Computed values

With DFT (r2SCAN), we obtain for Fe3Co8NiPd (Cm) (remark: doubtful: it includes the strain energy of another functional's geometry) a formation energy referenced to the C2/m phases of Fe<sub>3</sub>Co<sub>8</sub>Ni<sub>2</sub> and Fe<sub>3</sub>Co<sub>8</sub>Pd<sub>2</sub> of 2.364 meV atom⁻¹.